Within r2SCAN+rVV10 + harmonic transition-state theory on rescaled rev-vdW-DF2 geometries and vibrations, outward hopping of atomic S at the Rh(111) facet (sulfur at 1.8 atoms per nm², moving from its lowest energy minimum at depths of 2.15 to 4.3 Å to its lowest at depths up to 2.15 Å) (remark: not checked against measurements; the slab may have a lower magnetic state; rough, as the saddle is mainly a motion of other atoms; the saddle leads to a state with a displaced host atom) is found to have a log10 of the rate constant in s⁻¹ (200 °C) of 5.2, a log10 of the rate constant in s⁻¹ (300 °C) of 6.6 and a log10 of the rate constant in s⁻¹ (400 °C) of 7.6. A Zn atom (bonded to 4 O; 3.67 Å from the defect) at an O vacancy (charge 0; the missing O was bonded to 1 In and 2 Ga; nearest metals Ga at 1.6 Å, In at 1.7 Å, Ga at 2.5 Å, Zn at 3.0 Å and Ga at 3.5 Å) in low-density non-crystalline InGaZnO4 (mass density 5.53 g/cm³) was studied in LAK on r2SCAN geometries (remark: such values missed their lab check; a learned potential made the glass), where its quadrupole coupling C_Q of ⁶⁷Zn equals -15.1 MHz.